Within CCSD(T)//ωB97X-D3(BJ), gaseous MoF6 (name: molybdenum hexafluoride) (remark: not checked against measurements) is found to have a vertical ionization energy of 15.49 eV, an adiabatic ionization energy of 13.58 eV and an adiabatic electron affinity of 4.15 eV.
A pair made of an O vacancy and a substitutional C impurity at the O site (V(O)–C(O)) in baddeleyite (ZrO₂) (charge -1, spin 1/2, on the O site with 4 Zr at a mean 2.21 Å and the O site with 3 Zr at a mean 2.09 Å, about C1 symmetry, nucleus: Zr with 5 O at 2.11 to 2.20 Å and 1 C at 2.12 Å, 4.15 Å from the atom with the most spin) was studied in DD-PBE0 on HSE06 geometries (remark: hardly checked against measurements for such a metal; much of the isotropic part may be the PAW potential's error; the isotropic part is numerically unsure by about 3 MHz; the orbital term is left out, and may be large; the isotropic part lacks core polarization), where its isotropic ⁹¹Zr hyperfine coupling a equals -9.02 MHz.
cadmium telluride (CdTe) (F4̄3m) (in shear on (111) along [1-10], other stresses relaxed) was studied in DFT-r2SCAN, where its volume change (at 40.2% shear strain) equals -7.3 % and its volume change (at 42% shear strain) equals -7.9 %.
the gas-phase reaction VF3 → VF2 + F was studied in PBE0-D3(BJ), where its bond dissociation enthalpy at 298 K equals 490.8 kJ/mol and its reaction entropy at 298 K and 1 bar equals 121 J/(mol K).
Sb on Si's site in beta-Si3N4 (P63/m) (net spin 0 μB at charge +1 and 1 μB at charge 0) was studied in DFT-r2SCAN (remark: one charge is never the lowest (negative U)), where its mass-weighted displacement ΔQ between the charge states (+1/0) equals 2.41 amu^½ Å and its largest displacement of an atom between the charge states (+1/0) equals 0.23 Å.
Within r²SCAN on r²SCAN+rVV10 geometries, intact adsorbed GaCl3 on amorphous Al₂O₃ with a surface OH density of 7.2 nm⁻² (coverage 0.90 per nm²) (remark: one small patch, and a learned potential made the glass; the surface is metastable, as it has a lower form; a bond of the surface opens) is found to have a shift of the vacuum level by the adsorbate (relative to the adsorbate-free surface) of 0.87 eV.
Within DFT-r2SCAN, a pair made of a H interstitial and a substitutional O impurity at the C site (Hᵢ–O(C)) in β-SiC (in its lowest form at each charge) (remark: the pair may not be bound; not checked against measurements) is found to have a lowest principal value of the elastic dipole (positive if it expands the crystal) (charge +3, Fermi level at the valence band top) of -2.2 eV, a middle principal value of the elastic dipole (positive if it expands the crystal) (charge +3, Fermi level at the valence band top) of 3.7 eV and a highest principal value of the elastic dipole (positive if it expands the crystal) (charge +3, Fermi level at the valence band top) of 5.5 eV.
The reaction O-H* + HfCl4 → O-HfCl3* + HCl at a full inhibitor layer of trimethoxy(propyl)silane (bound by Si(nPr)(OMe)3 + H* → SiC5H13O2* + CH4O; 2.8 per nm²), less one molecule per cell, on OH-terminated amorphous SiO₂ (4.1 OH nm⁻²) (1.45 nm² cell) was studied in rev-vdW-DF2//r²SCAN+rVV10 (remark: not checked against measurements; one patch of a glass that a learned potential made; the separated products may be too high; the slab has a lower form), where its reaction energy (from the separated reactants to the separated products) equals -0.67 eV.
Within PBEsol + Boltzmann transport with a constant mean free path, zirconium antimonide (Zr₂Sb) (I4/mmm) (r2SCAN structure) (remark: not checked against measurements) is found to have a transverse orbital magnetoresistance Δρ/ρ (averaged over three axes, with field times mean free path at 100 T nm) of 2.4 %, a transverse orbital magnetoresistance Δρ/ρ (averaged over three axes, with field times mean free path at 1000 T nm) of 66 %, a longitudinal orbital magnetoresistance Δρ/ρ (averaged over three axes, with field times mean free path at 100 T nm) of 1.3 % and a longitudinal orbital magnetoresistance Δρ/ρ (averaged over three axes, with field times mean free path at 1000 T nm) of 22 %.
Within transition-state theory on rev-vdW-DF2 with r²SCAN+rVV10's prefactor, Hf/TiN(100) (single adatom, bare surface) (remark: the same calculation in r2SCAN+rVV10 missed its lab check on barriers; the program warned about an electronic state) is found to have a rate per path of hopping in the easiest direction (25 °C) of 3.1e+09 s⁻¹, a rate per path of hopping in the easiest direction (100 °C) of 1e+10 s⁻¹ and a rate per path of hopping in the easiest direction (250 °C) of 3.8e+10 s⁻¹.
a 4-layer stack of WSe2 in AbA BcB AbA BcB stacking (sites lettered from the bottom, anions in capitals, in an applied vertical field D/ε0, positive upward, atoms held fixed) was studied in r²SCAN+rVV10 (remark: not checked against measurements), where its calculated band gap at -2 V/nm equals 1.018 eV, its calculated band gap at -1 V/nm equals 1.216 eV, its calculated band gap at -0.4 V/nm equals 1.280 eV, its calculated band gap at 0 V/nm equals 1.297 eV, its calculated band gap at 0.4 V/nm equals 1.286 eV and its calculated band gap at 1 V/nm equals 1.217 eV.
Within scalar-relativistic r²SCAN, an isolated pair of neutral Ti and Ba atoms (lowest electronic state found) is found to have an energy of the next electron configuration found above the lowest (2 Å apart) of 0.07 eV, an energy of the next electron configuration found above the lowest (2.2 Å apart) of 0.12 eV, an energy of the next electron configuration found above the lowest (2.4 Å apart) of 0.26 eV and an energy of the next electron configuration found above the lowest (2.6 Å apart) of 0.34 eV.
Within r²SCAN ΔSCF on r²SCAN+rVV10 geometries, an O atom (in C2H3O2; bonded to C, and to Hf of the surface; one of 2 alike) of reacted acetic acid (split into C2H3O2 (on Hf) and H (on O)) on hydroxylated monoclinic HfO2(-111), with 2.3 terminal OH and 2.3 bridging OH per nm² (coverage 0.76 per nm²) (remark: its lab check passed, but had no case like this; other products may be lower) is found to have a core-level O 1s binding energy (from the vacuum level of the adsorbate-free surface, calibrated to one measured line) of 537.22 eV, a core-level O 1s binding-energy shift (relative to the substrate's own line) of 2.02 eV, an initial-state part of the O 1s shift (relative to the substrate's own line) of 0.92 eV and a final-state (screening) part of the O 1s shift (relative to the substrate's own line) of 1.10 eV.
Within harmonic transition-state theory on rev-vdW-DF2, the reaction Ru(Me-amd)(CO)2* → Ru(Me-amd)(CO)* + CO* on Ru(0001) (Me-amd: N,N'-dimethylacetamidinate) (remark: this method missed its lab check on barriers) is found to have a log10 of the forward rate constant in s⁻¹ (200 °C) of 7.8, a log10 of the forward rate constant in s⁻¹ (300 °C) of 8.8, a log10 of the forward rate constant in s⁻¹ (400 °C) of 9.5 and a log10 of the backward rate constant in s⁻¹ (300 °C, per site at unit coverages) of 7.1.
Within LAK on r²SCAN geometries, a Ga atom (with a share of the trapped electrons; neighbours O at 1.84, 1.90 and 1.99 Å; nearest metal In at 2.53 Å; 2.38 Å from the defect) at interstitial H (charge -1; as a hydroxyl; nearest metals Ga at 2.4 Å, Ga at 2.4 Å, Zn at 2.5 Å, In at 3.1 Å and In at 3.2 Å) in a-InGaZnO₄ model prepared by cooling at 3 K/ps (remark: such values missed their lab check; a learned potential made the glass; metals trap two of the electrons, and in HSE06 such forms are almost never as stable as charge +1; includes a lasting rearrangement of the glass) is found to have a quadrupole coupling C_Q of ⁷¹Ga of -29.9 MHz and a field-gradient asymmetry η of 0.65.
the aqueous cleavage of the Ga-O bond of Ga(OH)2(H2O)-OZn(OH)(H2O)2 (a cluster model of an oxide of In, Ga, Zn or Sn, such as IGZO or ITO) by oxalic acid (3 further explicit waters, etchant at 1 mol/L, a path on which the metal first binds the new group) was studied in LC-ωPBE-D3(BJ)/SMD//B3LYP-D4 (remark: this method missed its lab check; no saddle was found, so a constrained structure stands in for it; includes the metal's uptake of water; the metal may hold too few waters; forms with a further bridge, which can be much lower, were left out), where its Gibbs energy of the second transition state relative to the separated reactants (Ga-O forms, 25 °C) equals -37.0 kJ/mol and its Gibbs energy of the fourth transition state relative to the separated reactants (Ga-O breaks, 25 °C) equals -25.8 kJ/mol.
Within ωB97X-D3(BJ), gaseous CFCl2Br⁺ (doublet, in loosely held pieces, cation of: bromodichlorofluoromethane) is found to have a Hirshfeld charge on the C atom of 0.24 e, a Hirshfeld charge on the F atom of 0.08 e, a Hirshfeld charge on each Cl atom of 0.30 e, a Hirshfeld charge on the Br atom of 0.08 e, a Hirshfeld spin population on the C atom of 0.00 and a Hirshfeld spin population on the F atom of 0.00.
the first transition state in the aqueous cleavage of the Si-F bond of Si(OH)3-F by acid hydrolysis with H3O⁺ (3 further explicit waters, etchant at 1 mol/L, associative path; at this point: Si-O forms) was studied in B3LYP-D4/C-PCM, where its Si-F distance (bond to the leaving group) equals 1.639 Å, its magnitude of the imaginary frequency equals 135 cm-1, its Si-O distance (forming bond) equals 2.279 Å and its angle between the forming bond and the bond to the leaving group equals 179 degrees.
the gas-phase reaction Al(CH3CH(CH2)CH3)2(EtCp) → AlH(CH3CH(CH2)CH3)(EtCp) + CH3C(CH2)CH3 was studied in transition-state theory on ωB97M-V//PBE0-D3(BJ) with Lindemann falloff (remark: this method missed its lab check on main-group rates), where its log10 of the rate constant in s⁻¹ (300 °C, in 100 Pa of N2) equals 0.0.
An O atom (neighbours Zn at 1.95 Å (which has 4 O), Zn at 1.96 Å (5 O), In at 2.13 Å (5 O); 2.34 Å from the defect) at interstitial H (charge -1; as H on metal; nearest metals Zn at 1.7 Å, Zn at 1.8 Å, Zn at 2.2 Å, Zn at 2.7 Å and Zn at 2.9 Å) in amorphous In-Ga-Zn oxide (In:Ga:Zn = 1:1:4) was studied in r²SCAN ΔSCF (remark: not checked against measurements; a learned potential made the glass; usually not the lowest form at this charge; without the cell's charged background, about 0.2 eV higher per unit of positive charge), where its core-level O 1s binding-energy shift (relative to its element's mean in the defect-free film) equals -0.94 eV.
substitutional F on the O site in amorphous Ga-Zn-O (Ga:Zn = 1:5) (at an O site originally bonded to Ga at 1.82 Å, Zn at 1.96 Å, Zn at 2.02 Å, Zn at 2.38 Å) was studied in DFT-r2SCAN (remark: a learned potential made the glass; not checked against measurements; one site in one model), where its transition level below conduction band (+1/-1) equals -0.46 eV.
H substituting for Se in free-standing monolayer 1T-HfSe₂ was studied in DFT-HSE06 (remark: a carrier spreads over the cell; such sites, shapes and spins missed their lab check), where its net spin moment (charge 0) equals 1 μB, its distance from the H atom to its nearest neighbour, Hf (charge 0) equals 2.31 Å and its Bader charge of the H atom (charge 0) equals -0.67 e.
GaAs(001)/Al₀.₂₅Ga₀.₇₅As heterostructure with Al₀.₂₅Ga₀.₇₅As pseudomorphic to GaAs (interface 2) was studied in DFT-r2SCAN (remark: the alloy is an ordered stand-in; the same calculation in HSE06 missed its lab check), where its valence band offset (VBM of GaAs less that of Al0.25Ga0.75As) equals 0.14 eV.
the reaction Al(C2H5)3I* → Al(C2H5)3* + I* on Al-terminated θ-CuAl2(001) was studied in optB88-vdW//rev-vdW-DF2 (remark: this method puts whole depositions too far uphill), where its reaction energy (each species adsorbed separately) equals -0.05 eV.